Simulation summary

Calculations on a sheet of alpha-tin monoxide (P4/nmm) (4 layers) with PBE+D3(BJ) yield a cleaving energy of 0.58 J/m^2.
Calculations on a sheet of WSSe (R3m) (3 layers) with PET-OMAD-S+D3(BJ) (machine-learned potential) yield a cleaving energy of 0.97 J/m^2.
With PBE+D3(BJ), we obtain for a sheet of skippenite (Bi2Se2Te) (R-3m) (1 layer) a cleaving energy of 0.42 J/m^2.
With SevenNet-l3i5+D3(BJ) (machine-learned potential), we obtain for a sheet of α-platinum dioxide (P-3m1) (3 layers) a cleaving energy of 0.71 J/m^2.
Calculations on a sheet of ordered W0.25Mo0.75O3 (Amm2) (2 layers) with LDA yield a cleaving energy of 0.47 J/m^2.
With PBE+D3(BJ), we obtain for a sheet of WMo2S3Se3 (Cm) (1 layer) a cleaving energy of 0.54 J/m^2.
Calculations on a sheet of Ga2TeSe (R3m) (2 layers) with PBE+D3(BJ) yield a cleaving energy of 0.32 J/m^2.
Calculations on a sheet of chromium(III) oxychloride (CrOCl) (Pmmn) (3 layers) with rVV10 yield a cleaving energy of 0.30 J/m^2.